First-principles data

BiPTe2IBr (space group Pm)
functional: HSE06+D3(BJ)
highest phonon frequency at q = 0 for the cell used in the calculation: 315.6 cm-1
ΔH_mix relative to BiPTe2I2 (Pm) and BiPTe2Br2 (Pm): 2.291 meV atom⁻¹

CsRbKIrBr6 (space group F-43m)
functional: hybrid DFT (HSE06)
highest phonon frequency at q = 0 for the cell used in the calculation: 222.0 cm-1

monoclinic BiInS (space group C2/m)
functional: r²SCAN+D3(BJ)
highest phonon frequency at q = 0 for the cell used in the calculation: 278.4 cm-1

rhombohedral IrSeF (space group R3m)
functional: PET-MAD-S 1.6+D3(BJ) (machine-learned potential)
highest phonon frequency at q = 0 for the cell used in the calculation: 302.5 cm-1

monoclinic Cd3Te2Se (space group Cm)
functional: DFT (r2SCAN)
highest phonon frequency at q = 0 for the cell used in the calculation: 174.9 cm-1
ΔH_mix relative to CdSe (R3m) and CdTe (R3m): 13.20 meV atom⁻¹

Rb2Po (space group I4/mmm)
functional: DFT (r2SCAN)
highest phonon frequency at q = 0 for the cell used in the calculation: 85.08 cm-1

monoclinic SnGeSi6 (space group Pm)
functional: DFT-LDA
highest phonon frequency at q = 0 for the cell used in the calculation: 506.7 cm-1

monoclinic AuAg2NaS2 (space group C2/m)
functional: HSE12
highest phonon frequency at q = 0 for the cell used in the calculation: 349.4 cm-1

trigonal W2NaK3O8 (space group P-3m1)
functional: DFT (PBEsol)
highest phonon frequency at q = 0 for the cell used in the calculation: 941.0 cm-1

monoclinic PbMg2Se3 (space group C2/m)
functional: DFT (r2SCAN)
highest phonon frequency at q = 0 for the cell used in the calculation: 300.0 cm-1

tetragonal AgCuSrTe2 (space group I-4m2)
functional: DFT (PBEsol)
highest phonon frequency at q = 0 for the cell used in the calculation: 155.7 cm-1
ΔH_mix relative to SrAg2Te2 (I4/mmm) and SrCu2Te2 (I4/mmm): 34.46 meV atom⁻¹

monoclinic CdSr2PAs (space group P2_1/m)
functional: DFT (PBEsol)
remark: doubtful: a reported test of magnetic order or of stability may not show what is said of it
highest phonon frequency at q = 0 for the cell used in the calculation: 285.0 cm-1

AuAg (space group C2/m)
functional: EAM (force field)
highest phonon frequency at q = 0 for the cell used in the calculation: 156.7 cm-1

monoclinic VMgO2 (space group C2/m), +2% [100] uniaxial strain
functional: MACE-MPA-0+D3(BJ) (machine-learned potential)
highest phonon frequency at q = 0 for the cell used in the calculation: 476.5 cm-1
strain energy Es: 2.492 meV atom⁻¹
uniaxial tensile stress (negative in compression): 3.823 GPa

monoclinic Na3Fr2I3Cl2 (space group Cm)
functional: DFT (r2SCAN)
highest phonon frequency at q = 0 for the cell used in the calculation: 199.6 cm-1
ΔH_mix relative to Fr2Na3I5 (C2/m) and Fr2Na3Cl5 (C2/m): 16.34 meV atom⁻¹

monoclinic In4As3P (space group Cm)
functional: GFN1-xTB (tight binding)
highest phonon frequency at q = 0 for the cell used in the calculation: 325.4 cm-1
ΔH_mix relative to InP (P63mc) and InAs (P63mc): -16.53 meV atom⁻¹

monoclinic ZrTeSeCl2 (space group Cm)
functional: r²SCAN+D3(BJ)
highest phonon frequency at q = 0 for the cell used in the calculation: 289.4 cm-1
ΔH_mix relative to ZrSe2Cl2 (C2/m) and ZrTe2Cl2 (C2/m): -3.309 meV atom⁻¹

tetragonal CaBaH2N2 (space group I4_1md)
functional: DFT (r2SCAN)
highest phonon frequency at q = 0 for the cell used in the calculation: 3343 cm-1

SiN (space group Pnnm)
functional: DFT (PBEsol)
highest phonon frequency at q = 0 for the cell used in the calculation: 984.0 cm-1

monoclinic Zn3MgNa2KRbP4 (space group Cm)
functional: r²SCAN+D4
highest phonon frequency at q = 0 for the cell used in the calculation: 350.8 cm-1
ΔH_mix relative to K2Na2MgZn3P4 (Fmm2) and Rb2Na2MgZn3P4 (Fmm2): 3.382 meV atom⁻¹

A15 PdTi3
functional: EAM (force field)
highest phonon frequency at q = 0 for the cell used in the calculation: 400.4 cm-1

monoclinic Cd2SrBaF8 (space group Cm)
functional: DFT (r2SCAN)
highest phonon frequency at q = 0 for the cell used in the calculation: 455.0 cm-1

tetragonal Zr2SrBaO6 (space group I-42m)
functional: r²SCAN+D3(BJ)-ATM
highest phonon frequency at q = 0 for the cell used in the calculation: 801.0 cm-1

orthorhombic CdBeSe2 (space group Pmn2_1)
functional: r²SCAN+D3(BJ)-ATM
highest phonon frequency at q = 0 for the cell used in the calculation: 520.4 cm-1